Q: What does AM05 give for a sheet of BiInSnTe4 (uniaxial strain of +2% parallel to the shortest primitive vector)?
A: The energy relative to the unstrained cell is 1.307 meV/atom and the uniaxial stress, positive in tension is 0.962 N/m.

Task: estimate the DFT-PBEsol result for rhombohedral Fe3Si2 (space group R-3m, #166) (biaxially strained by -1.5% in the (0001) plane) (remark: doubtful).
Answer: energy relative to the unstrained cell 8.901 meV/atom

Q: What does DFT-r2SCAN give for monoclinic CaMg4O6Sr (space group C2/m, #12) (biaxially strained by +1% in the (001) plane)?
A: The energy relative to the unstrained cell is 1.931 meV/atom and the mean in-plane stress, positive in tension is 2.835 GPa.

Q: What does SevenNet-l3i5 (machine-learned potential) give for tetragonal Al2CoHf2Ir2Ni (space group P-4m2, #115) (-2% strain applied along the [100] axis)?
A: The energy relative to the unstrained cell is -0.809 meV/atom and the uniaxial stress, positive in tension is -1.292 GPa.

Q: What does PET-MAD-S 1.6+D3(BJ) (machine-learned potential) give for monoclinic HInS (space group Pm, #6) (+1% strain applied along the [001] axis) (remark: doubtful)?
A: The energy relative to the unstrained cell is 0.318 meV/atom and the uniaxial stress, positive in tension is 0.498 GPa.

Q: What does SevenNet-0 (machine-learned potential) give for monoclinic Ag2BaGeSSe3 (space group Cm, #8) (-0.75% strain applied along the [100] axis)?
A: The energy relative to the unstrained cell is 0.072 meV/atom and the uniaxial stress, positive in tension is -0.114 GPa.

Q: What does rVV10 give for monoclinic C2H4O2SSe (space group Pc, #7) (-3% strain applied along the [010] axis)?
A: The energy relative to the unstrained cell is 0.733 meV/atom and the uniaxial stress, positive in tension is -0.650 GPa.

Task: estimate the r2SCAN+D3(BJ)-ATM result for monoclinic AgGaSe3Zn (space group Cm, #8) (+0.5% strain applied along the [010] axis).
Answer: energy relative to the unstrained cell 0.118 meV/atom and uniaxial stress, positive in tension 0.315 GPa

Q: What does vdW-DF3-opt2 give for 2H graphite (C) (+1.5% shear deformation between [11-20] and [0001])?
A: The energy relative to the unstrained cell is 0.035 meV/atom and the shear stress is 0.087 GPa.

Q: What does PET-OMat-S (machine-learned potential) give for Ga2AlN3 (space group P3m1) (+1% biaxial strain in the (0001) plane)?
A: The energy relative to the unstrained cell is 2.888 meV/atom and the mean in-plane stress, positive in tension is 4.023 GPa.

Q: What does DFT-PBEsol give for Ga4Al3N3As4 (space group Imm2) (+3% biaxial strain in the (010) plane, other dimensions held)?
A: The energy relative to the unstrained cell is 20.62 meV/atom and the mean in-plane stress, positive in tension is 6.173 GPa.

Q: What does SevenNet-0 (machine-learned potential) give for rhombohedral Co7Mo6 (space group R-3m, #166) (+1.6% strain applied along the [0001] axis)?
A: The energy relative to the unstrained cell is 1.938 meV/atom and the uniaxial stress, positive in tension is 2.994 GPa.

Task: estimate the PET-MAD-S 1.6 (machine-learned potential) result for γ-HZr (+1.6% biaxial (001) strain at constant perpendicular cell length).
Answer: energy relative to the unstrained cell 4.128 meV/atom and mean in-plane stress, positive in tension 3.063 GPa

Task: estimate the MACE-MPA-0 (machine-learned potential) result for trigonal GaO3Si (space group P-31m, #162) (+0.75% shear deformation between [1-100] and [0001]).
Answer: energy relative to the unstrained cell 0.069 meV/atom and shear stress 0.259 GPa

Task: estimate the DFT-PBEsol result for trigonal Mg6S2SeTe3 (space group P31m, #157) (biaxially strained by +0.5% in the (0001) plane).
Answer: energy relative to the unstrained cell 0.285 meV/atom and mean in-plane stress, positive in tension 0.335 GPa

Q: What does r2SCAN+D3(BJ) give for TlGaSeTe (space group P-6m2) (-1.5% biaxial strain in the (0001) plane)?
A: The energy relative to the unstrained cell is 3.545 meV/atom and the mean in-plane stress, positive in tension is -1.244 GPa.